First-principles data

When ScCu2P2 [No. 164] is calculated with r²SCAN, the Bader partial charge averaged over Sc sites is 1.67 e, the Bader partial charge averaged over Cu sites is 0.29 e and the Bader partial charge averaged over P sites is -1.12 e.

We ran r2SCAN+rVV10 on Nb6HI11 [No. 56] and found that its Bader partial charge averaged over Nb sites is 1.02 e, its Bader partial charge averaged over H sites is -0.52 e and its Bader partial charge averaged over I sites is -0.51 e.

We ran r²SCAN on YPdAgAu [No. 216] and found that its Bader partial charge averaged over Y sites is 1.81 e, its Bader partial charge averaged over Pd sites is -0.74 e, its Bader partial charge averaged over Ag sites is -0.12 e and its Bader partial charge averaged over Au sites is -0.95 e.

When BaHfF6 [Cmme] is calculated with r²SCAN, the Bader partial charge averaged over Ba sites is 1.77 e, the Bader partial charge averaged over Hf sites is 2.94 e and the Bader partial charge averaged over F sites is -0.78 e.

We ran r2SCAN+U on SrTi2Nb2O6 [No. 123] and found that its Bader partial charge averaged over Sr sites is 1.67 e, its Bader partial charge averaged over Ti sites is 1.97 e, its Bader partial charge averaged over Nb sites is 1.20 e and its Bader partial charge averaged over O sites is -1.34 e.

We ran r²SCAN on Na2Mg2FeH8 [No. 55] and found that its Bader partial charge averaged over Na sites is 0.85 e, its Bader partial charge averaged over Mg sites is 1.67 e, its Bader partial charge averaged over Fe sites is 0.20 e and its Bader partial charge averaged over H sites is -0.66 e.

When Co3Zn22 [No. 12] is calculated with r²SCAN, the Bader partial charge averaged over Co sites is -0.40 e and the Bader partial charge averaged over Zn sites is 0.05 e.

We ran r²SCAN on TiRhPdIn [No. 119] and found that its Bader partial charge averaged over Ti sites is 1.46 e, its Bader partial charge averaged over Rh sites is -0.99 e, its Bader partial charge averaged over Pd sites is -0.84 e and its Bader partial charge averaged over In sites is 0.37 e.

We ran r²SCAN on Fe2Ga9 [No. 14] and found that its Bader partial charge averaged over Fe sites is -0.32 e and its Bader partial charge averaged over Ga sites is 0.07 e.

We ran r²SCAN on YVPt6 [No. 123] and found that its Bader partial charge averaged over Y sites is 1.79 e, its Bader partial charge averaged over V sites is 1.44 e and its Bader partial charge averaged over Pt sites is -0.54 e.

We ran r2SCAN+rVV10 on cesium tetrabromogallate [No. 62] and found that its Bader partial charge averaged over Cs sites is 0.88 e, its Bader partial charge averaged over Ga sites is 1.41 e and its Bader partial charge averaged over Br sites is -0.57 e.

When ScRhPtIn [No. 119] is calculated with r²SCAN, the Bader partial charge averaged over Sc sites is 1.63 e, the Bader partial charge averaged over Rh sites is -0.84 e, the Bader partial charge averaged over Pt sites is -1.33 e and the Bader partial charge averaged over In sites is 0.54 e.

When Sr2Ni4SnAs3 [No. 115] is calculated with r²SCAN, the Bader partial charge averaged over Sr sites is 1.37 e, the Bader partial charge averaged over Ni sites is -0.18 e, the Bader partial charge averaged over Sn sites is 0.16 e and the Bader partial charge averaged over As sites is -0.72 e.

When Pd2AgSn [No. 225] is calculated with r²SCAN, the Bader partial charge averaged over Pd sites is -0.37 e, the Bader partial charge averaged over Ag sites is 0.07 e and the Bader partial charge averaged over Sn sites is 0.67 e.

When CaBi4Si3O13 [No. 173] is calculated with r²SCAN, the Bader partial charge averaged over Ca sites is 1.65 e, the Bader partial charge averaged over Bi sites is 2.04 e, the Bader partial charge averaged over Si sites is 3.30 e and the Bader partial charge averaged over O sites is -1.51 e.

We ran r²SCAN on copper selenophosphate [No. 215] and found that its Bader partial charge averaged over Cu sites is 0.44 e, its Bader partial charge averaged over P sites is 0.43 e and its Bader partial charge averaged over Se sites is -0.44 e.

When Y2CuAl8 [No. 123] is calculated with r²SCAN, the Bader partial charge averaged over Y sites is 1.26 e, the Bader partial charge averaged over Cu sites is -2.45 e and the Bader partial charge averaged over Al sites is -0.01 e.

When Th(SO4)(TeO3) [No. 14] is calculated with r²SCAN, the Bader partial charge averaged over Th sites is 2.96 e, the Bader partial charge averaged over Te sites is 2.41 e, the Bader partial charge averaged over S sites is 4.11 e and the Bader partial charge averaged over O sites is -1.35 e.

When MgNiRhGe [F-43m] is calculated with r²SCAN, the Bader partial charge averaged over Mg sites is 1.61 e, the Bader partial charge averaged over Ni sites is -0.40 e, the Bader partial charge averaged over Rh sites is -1.14 e and the Bader partial charge averaged over Ge sites is -0.07 e.

When EuPdSb [No. 62] is calculated with r²SCAN, the Bader partial charge averaged over Eu sites is 1.36 e, the Bader partial charge averaged over Pd sites is -0.76 e and the Bader partial charge averaged over Sb sites is -0.60 e.

We ran r2SCAN+rVV10 on chromium trioxide [No. 26] and found that its Bader partial charge averaged over Cr sites is 2.18 e and its Bader partial charge averaged over O sites is -0.73 e.

When TiFeCo6 [P4/mmm] is calculated with r²SCAN, the Bader partial charge averaged over Ti sites is 1.35 e, the Bader partial charge averaged over Fe sites is 0.33 e and the Bader partial charge averaged over Co sites is -0.28 e.

We ran r2SCAN+rVV10 on Cs2SrYbSb2 [No. 115] and found that its Bader partial charge averaged over Cs sites is 0.69 e, its Bader partial charge averaged over Sr sites is 1.33 e, its Bader partial charge averaged over Yb sites is 1.26 e and its Bader partial charge averaged over Sb sites is -1.98 e.

When pyrite-type PdN2 [Pa-3] is calculated with r²SCAN, the Bader partial charge averaged over Pd sites is 0.77 e and the Bader partial charge averaged over N sites is -0.38 e.

We ran r²SCAN on PbSnV2O8 [C2/m] and found that its Bader partial charge averaged over Pb sites is 1.56 e, its Bader partial charge averaged over Sn sites is 2.66 e, its Bader partial charge averaged over V sites is 2.27 e and its Bader partial charge averaged over O sites is -1.10 e.

We ran r²SCAN on IrTe2 [Pa-3] and found that its Bader partial charge averaged over Ir sites is -0.40 e and its Bader partial charge averaged over Te sites is 0.20 e.

We ran r²SCAN on HoAsSe [No. 62] and found that its Bader partial charge averaged over Ho sites is 1.81 e, its Bader partial charge averaged over As sites is -0.57 e and its Bader partial charge averaged over Se sites is -1.25 e.

We ran r2SCAN+rVV10 on K3Sn5Cl3F10 [No. 63] and found that its Bader partial charge averaged over K sites is 0.89 e, its Bader partial charge averaged over Sn sites is 1.52 e, its Bader partial charge averaged over Cl sites is -0.76 e and its Bader partial charge averaged over F sites is -0.80 e.

We ran r²SCAN on Mg2PdAu [No. 123] and found that its Bader partial charge averaged over Mg sites is 1.60 e, its Bader partial charge averaged over Pd sites is -1.48 e and its Bader partial charge averaged over Au sites is -1.73 e.

When HfNi15Sb4 [No. 123] is calculated with r²SCAN, the Bader partial charge averaged over Hf sites is 1.60 e, the Bader partial charge averaged over Ni sites is -0.19 e and the Bader partial charge averaged over Sb sites is 0.30 e.

When cesium trifluoride [No. 166] is calculated with r²SCAN, the Bader partial charge averaged over Cs sites is 0.96 e and the Bader partial charge averaged over F sites is -0.32 e.

We ran r²SCAN on YScPt4Si2 [No. 38] and found that its Bader partial charge averaged over Y sites is 1.78 e, its Bader partial charge averaged over Sc sites is 1.71 e, its Bader partial charge averaged over Pt sites is -1.25 e and its Bader partial charge averaged over Si sites is 0.76 e.